First-principles data

SrLa2TiO6 (strontium lanthanum titanium oxide) [R-3] (in the SrLa2SnO6 lattice) was studied in SevenNet-l3i5 (machine-learned potential), where its single-crystal elastic constant C44 equals 36.13 GPa, its Poisson's ratio (Hill) equals 0.237, its speed of sound (longitudinal, polycrystalline) equals 5.025 km s⁻¹, its speed of sound (shear waves, polycrystal) equals 2.951 km s⁻¹ and its θD^el equals 384.6 K.
Within PET-OMat-S (machine-learned potential), Sr2CoCuP2 (strontium cobalt copper phosphide) [P-6m2] is found to have a single-crystal elastic constant C44 of 37.74 GPa, a Poisson's ratio (Hill) of 0.234, a speed of sound (longitudinal, polycrystalline) of 5.029 km s⁻¹, a speed of sound (shear waves, polycrystal) of 2.964 km s⁻¹ and a θD^el of 357.3 K.
CrTlF6 (chromium thallium fluoride) [R-3] (in the MoTlF6 lattice) was studied in PET-OMat-S (machine-learned potential), where its single-crystal elastic constant C44 equals 9.60 GPa, its Poisson's ratio (Hill) equals 0.205, its speed of sound (longitudinal, polycrystalline) equals 1.782 km s⁻¹, its speed of sound (shear waves, polycrystal) equals 1.086 km s⁻¹ and its θD^el equals 123.4 K.
Mn2NiGe (manganese nickel germanide) [P4/mmm] was studied in PET-OMat-S (machine-learned potential), where its single-crystal elastic constant C44 equals 94.73 GPa, its Poisson's ratio (Hill) equals 0.270, its speed of sound (longitudinal, polycrystalline) equals 5.040 km s⁻¹, its speed of sound (shear waves, polycrystal) equals 2.828 km s⁻¹ and its θD^el equals 406.4 K.
Within SevenNet-0 (machine-learned potential), Mo4NiGaC2 [P-6m2] is found to have a single-crystal elastic constant C44 of 50.42 GPa, a Poisson's ratio (Hill) of 0.387, a speed of sound (longitudinal, polycrystalline) of 5.735 km s⁻¹, a speed of sound (shear waves, polycrystal) of 2.465 km s⁻¹ and a θD^el of 354.4 K.
Au7Pt [I4/mmm] was studied in PET-OMat-S (machine-learned potential), where its single-crystal elastic constant C44 equals 27.58 GPa, its Poisson's ratio (Hill) equals 0.461, its speed of sound (longitudinal, polycrystalline) equals 2.978 km s⁻¹, its speed of sound (shear waves, polycrystal) equals 0.804 km s⁻¹ and its θD^el equals 105.0 K.
ScInAl2O6 (scandium indium aluminum oxide) [P-3m1] was studied in MACE-MPA-0 (machine-learned potential), where its single-crystal elastic constant C44 equals 125.4 GPa, its Poisson's ratio (Hill) equals 0.283, its speed of sound (longitudinal, polycrystalline) equals 8.159 km s⁻¹, its speed of sound (shear waves, polycrystal) equals 4.487 km s⁻¹ and its θD^el equals 670.8 K.
Al4Ga3P6As [R3m] was studied in MACE-MPA-0 (machine-learned potential), where its single-crystal elastic constant C44 equals 37.63 GPa, its Poisson's ratio (Hill) equals 0.290, its calculated Vickers hardness (empirical relation) equals 6.439 GPa, its speed of sound (longitudinal, polycrystalline) equals 6.673 km s⁻¹, its speed of sound (shear waves, polycrystal) equals 3.628 km s⁻¹ and its θD^el equals 435.7 K.
HfNbCSn [P-3m1] was studied in PET-OMAD-S (machine-learned potential), where its single-crystal elastic constant C44 equals 95.08 GPa, its Poisson's ratio (Hill) equals 0.266, its speed of sound (longitudinal, polycrystalline) equals 4.917 km s⁻¹, its speed of sound (shear waves, polycrystal) equals 2.775 km s⁻¹ and its θD^el equals 362.8 K.
intermetallic Ti2W7 [P-3m1] was studied in PET-OMat-S (machine-learned potential), where its single-crystal elastic constant C44 equals 79.38 GPa, its Poisson's ratio (Hill) equals 0.360, its speed of sound (longitudinal, polycrystalline) equals 4.690 km s⁻¹, its speed of sound (shear waves, polycrystal) equals 2.195 km s⁻¹ and its θD^el equals 291.6 K.
intermetallic Ta7Cr6 [R-3m] was studied in MACE-MPA-0 (machine-learned potential), where its single-crystal elastic constant C44 equals 51.49 GPa, its Poisson's ratio (Hill) equals 0.377, its speed of sound (longitudinal, polycrystalline) equals 4.706 km s⁻¹, its speed of sound (shear waves, polycrystal) equals 2.089 km s⁻¹ and its θD^el equals 283.0 K.
Within MACE-MPA-0 (machine-learned potential), intermetallic CaNi2AlIn [I-4m2] is found to have a single-crystal elastic constant C44 of 28.06 GPa, a Poisson's ratio (Hill) of 0.338, a speed of sound (longitudinal, polycrystalline) of 4.383 km s⁻¹, a speed of sound (shear waves, polycrystal) of 2.171 km s⁻¹ and a θD^el of 273.5 K.
ZnHgSSe [R3m] was studied in PET-MAD-S 1.6+D3(BJ) (machine-learned potential), where its single-crystal elastic constant C44 equals 18.31 GPa, its Poisson's ratio (Hill) equals 0.352, its speed of sound (longitudinal, polycrystalline) equals 3.588 km s⁻¹, its speed of sound (shear waves, polycrystal) equals 1.712 km s⁻¹ and its θD^el equals 199.1 K.
intermetallic TaRhAu [I4mm] was studied in MACE-MPA-0 (machine-learned potential), where its single-crystal elastic constant C44 equals 79.39 GPa and its Poisson's ratio (Hill) equals 0.352.
Within PET-OMAD-S (machine-learned potential), Tl4Sc4Te7Se [R3m] is found to have a single-crystal elastic constant C44 of 20.28 GPa, a Poisson's ratio (Hill) of 0.290, a speed of sound (longitudinal, polycrystalline) of 2.968 km s⁻¹, a speed of sound (shear waves, polycrystal) of 1.614 km s⁻¹ and a θD^el of 173.3 K.
intermetallic Sc5Pt4In [P4/mmm] was studied in PET-OMat-S (machine-learned potential), where its single-crystal elastic constant C44 equals 51.16 GPa, its Poisson's ratio (Hill) equals 0.333, its speed of sound (longitudinal, polycrystalline) equals 4.111 km s⁻¹, its speed of sound (shear waves, polycrystal) equals 2.056 km s⁻¹ and its θD^el equals 257.1 K.
Cd3STe2 [P3m1] was studied in Stillinger-Weber (force field), where its single-crystal elastic constant C44 equals 22.43 GPa, its Poisson's ratio (Hill) equals 0.283, its speed of sound (longitudinal, polycrystalline) equals 3.765 km s⁻¹, its speed of sound (shear waves, polycrystal) equals 2.071 km s⁻¹ and its θD^el equals 219.5 K.
Within SevenNet-0 (machine-learned potential), Na3SeO4F [I4/mcm] is found to have a single-crystal elastic constant C44 of 15.12 GPa, a Poisson's ratio (Hill) of 0.298, a speed of sound (longitudinal, polycrystalline) of 4.039 km s⁻¹, a speed of sound (shear waves, polycrystal) of 2.166 km s⁻¹ and a θD^el of 299.6 K.
Ga6N2P3As [P3m1] was studied in MACE-MPA-0 (machine-learned potential), where its single-crystal elastic constant C44 equals 31.66 GPa, its Poisson's ratio (Hill) equals 0.303, its calculated Vickers hardness (empirical relation) equals 5.418 GPa, its speed of sound (longitudinal, polycrystalline) equals 5.201 km s⁻¹, its speed of sound (shear waves, polycrystal) equals 2.763 km s⁻¹ and its θD^el equals 350.2 K.
PdAuSb2 (palladium gold antimonide) [P-3m1] (P = 2 GPa) was studied in SevenNet-l3i5 (machine-learned potential), where its single-crystal elastic constant C44 equals 12.50 GPa, its Poisson's ratio (Hill) equals 0.433, its speed of sound (longitudinal, polycrystalline) equals 3.399 km s⁻¹, its speed of sound (shear waves, polycrystal) equals 1.168 km s⁻¹ and its θD^el equals 140.6 K.
Within MACE-MPA-0 (machine-learned potential), Sr2ScIn3O8 (strontium scandium indium oxide) [R-3m] is found to have a single-crystal elastic constant C44 of 28.54 GPa, a Poisson's ratio (Hill) of 0.369, a speed of sound (longitudinal, polycrystalline) of 5.493 km s⁻¹, a speed of sound (shear waves, polycrystal) of 2.503 km s⁻¹ and a θD^el of 337.2 K.
Within PET-OMat-S (machine-learned potential), FeRh4CuGa2 [P4/mmm] is found to have a single-crystal elastic constant C44 of 105.5 GPa, a Poisson's ratio (Hill) of 0.324, a speed of sound (longitudinal, polycrystalline) of 5.314 km s⁻¹, a speed of sound (shear waves, polycrystal) of 2.709 km s⁻¹ and a θD^el of 378.9 K.
Mg2PbCl6 [P-31m] was studied in PET-MAD-S 1.6 (machine-learned potential), where its single-crystal elastic constant C44 equals 20.51 GPa, its Poisson's ratio (Hill) equals 0.312, its speed of sound (longitudinal, polycrystalline) equals 4.213 km s⁻¹, its speed of sound (shear waves, polycrystal) equals 2.201 km s⁻¹ and its θD^el equals 249.7 K.
Within PET-MAD-S 1.6 (machine-learned potential), Ga4AlPAs4 [R3m] is found to have a single-crystal elastic constant C44 of 36.69 GPa, a Poisson's ratio (Hill) of 0.242, a calculated Vickers hardness (empirical relation) of 6.311 GPa, a speed of sound (longitudinal, polycrystalline) of 5.090 km s⁻¹, a speed of sound (shear waves, polycrystal) of 2.970 km s⁻¹ and a θD^el of 348.4 K.
BiI3-type FeCl3 was studied in rVV10 (remark: not the ground state), where its single-crystal elastic constant C44 equals 5.84 GPa, its maximum local spin moment equals 3.886 μ_B and its Poisson's ratio (Hill) equals 0.279. Measurements on it find an ordered moment of 4.3 μB (for Fe, 4.2 K).
Na2InAlSe4 [I-4] was studied in PET-OMat-S (machine-learned potential), where its single-crystal elastic constant C44 equals 15.44 GPa, its Poisson's ratio (Hill) equals 0.343, its speed of sound (longitudinal, polycrystalline) equals 3.359 km s⁻¹, its speed of sound (shear waves, polycrystal) equals 1.643 km s⁻¹ and its θD^el equals 178.1 K.
Within MACE-MPA-0 (machine-learned potential), MoCsTeO6 [P312] is found to have a single-crystal elastic constant C44 of 9.51 GPa, a Poisson's ratio (Hill) of 0.335, a speed of sound (longitudinal, polycrystalline) of 4.132 km s⁻¹, a speed of sound (shear waves, polycrystal) of 2.059 km s⁻¹ and a θD^el of 256.1 K.
Within AM05, NaAg3HfTe4 (sodium silver hafnium telluride) [P-43m] is found to have a single-crystal elastic constant C44 of 5.90 GPa, a Poisson's ratio (Hill) of 0.382, a speed of sound (longitudinal, polycrystalline) of 2.571 km s⁻¹, a speed of sound (shear waves, polycrystal) of 1.122 km s⁻¹ and a θD^el of 119.2 K.
Within PET-MAD-S 1.6+D3(BJ) (machine-learned potential), Li5HF4 [R-3m] is found to have a single-crystal elastic constant C44 of 50.60 GPa, a Poisson's ratio (Hill) of 0.177, a speed of sound (longitudinal, polycrystalline) of 7.667 km s⁻¹, a speed of sound (shear waves, polycrystal) of 4.802 km s⁻¹ and a θD^el of 794.8 K.
Ti4AuAsO2 [P-6m2] was studied in MACE-MPA-0 (machine-learned potential) (remark: doubtful: it relaxed to a cell whose proportions differ from the given one's by over 8%), where its single-crystal elastic constant C44 equals 68.18 GPa, its Poisson's ratio (Hill) equals 0.374, its speed of sound (longitudinal, polycrystalline) equals 5.240 km s⁻¹, its speed of sound (shear waves, polycrystal) equals 2.347 km s⁻¹ and its θD^el equals 334.2 K.
Ca4SnTe5 (calcium tin telluride) [I4/mmm] was studied in PET-MAD-S 1.6 (machine-learned potential), where its single-crystal elastic constant C44 equals 19.09 GPa, its Poisson's ratio (Hill) equals 0.239, its speed of sound (longitudinal, polycrystalline) equals 4.015 km s⁻¹, its speed of sound (shear waves, polycrystal) equals 2.353 km s⁻¹ and its θD^el equals 243.3 K.
Within rigid-ion Morse (force field), MgGeO3 [R32] is found to have a single-crystal elastic constant C44 of 87.80 GPa, a Poisson's ratio (Hill) of 0.289, a speed of sound (longitudinal, polycrystalline) of 8.143 km s⁻¹, a speed of sound (shear waves, polycrystal) of 4.433 km s⁻¹ and a θD^el of 688.1 K. Experiment gives MgGeO3 (ilmenite structure, R-3) a longitudinal speed of sound of 7.97 km/s (polycrystal) and a transverse speed of sound of 4.21 km/s (polycrystal).